crystal, system, theory, remark, change in adsorption energy relative to the clean surface (positive = weaker binding) [eV]
HCl adsorbed on Ru(0001) precovered with 6.9 Cl per nm², 1.02 nm² cell, RPBE//rev-vdW-DF2, the same calculation in rev-vdW-DF2 missed its lab check on clean surfaces; an adsorbed state may be short-lived; it binds differently on the clean surface, -0.10